{"compound": "Mo3Rh", "space_group": "Immm, No. 71", "method": "PBEsol", "atomic volume [Å3/atom]": 15.0}
{"compound": "LaSb2O4Br", "space_group": "P4/mmm, No. 123", "method": "HSE06", "atomic volume [Å3/atom]": 17.3}
{"compound": "B3AlPSb3", "space_group": "R3m, No. 160", "method": "MACE-MPA-0 (machine-learned potential)", "atomic volume [Å3/atom]": 18.8}
{"compound": "BaSrCa2Bi2O", "space_group": "I4mm, No. 107", "method": "BLYP", "atomic volume [Å3/atom]": 32.3}
{"compound": "Sn3Si3Ge2", "space_group": "Cm, No. 8", "method": "r²SCAN+SOC", "atomic volume [Å3/atom]": 26.0}
{"compound": "Y3Fe2Cd", "space_group": "P4/mmm, No. 123", "method": "PBEsol", "atomic volume [Å3/atom]": 20.7}
{"compound": "ScHBr2", "space_group": "P63/mmc, No. 194", "method": "vdW-DF-C09", "atomic volume [Å3/atom]": 18.7}
{"compound": "Zn4Si", "space_group": "I4/m, No. 87", "method": "LDA", "atomic volume [Å3/atom]": 14.0}
{"compound": "ZrNi2B2", "space_group": "I4/mmm, No. 139", "method": "r2SCAN", "atomic volume [Å3/atom]": 10.3}
{"compound": "ZrAuCu4", "space_group": "F-43m, No. 216", "system": "-0.8% (111) biaxial strain", "method": "r²SCAN+SOC", "atomic volume [Å3/atom]": 13.6}
{"compound": "wurtzite aluminum phosphide", "system": "-0.8% (0001) biaxial strain", "method": "r2SCAN", "atomic volume [Å3/atom]": 20.2}
{"compound": "strontium hafnium selenide", "space_group": "P-1, No. 2", "method": "PET-MAD-S 1.6 (machine-learned potential)", "atomic volume [Å3/atom]": 28.2}
{"compound": "YAgSSe", "space_group": "Cmm2", "method": "r2SCAN", "atomic volume [Å3/atom]": 23.2}
{"compound": "YGe2", "space_group": "I4/mmm, No. 139", "method": "LDA", "atomic volume [Å3/atom]": 21.6}
{"compound": "CsClF6", "space_group": "R-3, No. 148", "system": "+0.8% (0001) biaxial strain", "method": "r²SCAN+D3(BJ)-ATM", "atomic volume [Å3/atom]": 17.1}
{"compound": "Ag2ZnIn", "space_group": "I-4m2, No. 119", "method": "optB88-vdW", "atomic volume [Å3/atom]": 19.0}